{"compound": "Si: silicon with 3 B and 1 Ga added, and 3 Si removed, structure fc012e", "method": "PBEsol", "total energy change from the initial state [eV]": -0.67}
{"compound": "SiO2: α-quartz with 2 N and 1 O added, structure a2410e", "method": "PBEsol", "total energy change from the initial state [eV]": 0.22}
{"compound": "HfO2: monoclinic HfO2 with 1 Ti and 2 H added, and 1 Hf removed, structure 37051a", "method": "PBEsol", "total energy change from the initial state [eV]": -0.58}
{"compound": "MgO: MgO with 2 B and 1 H added, and 3 Mg removed, in charge state −2, structure 2013ef", "method": "PBEsol", "total energy change from the initial state [eV]": -3.05}
{"compound": "TiN: the TiN(001) surface with 1 Cl, 1 O and 1 H added, and 1 Ti removed, structure 8b2ff9", "method": "PBEsol", "total energy change from the initial state [eV]": -0.45}